Simulation summary

near-interfacial interstitial C in a stack of nitrided SiO$_2$ on the polar faces of 4H-SiC, 1.2 Å into the amorphous SiO2 from interface 1, the Si face, (0001), of 4H-SiC against nitrided SiO2, bonded to 1 C + 1 H at charge +2, bonded to 1 C + 1 H + 2 Si at charge -2 by r2SCAN (remark: one site in one model; the defect moves or rebonds away from this site; not converged with the cell's size; the same calculation in HSE06 missed its lab check) -> effective correlation energy U for defect charge q = +1 0.31 eV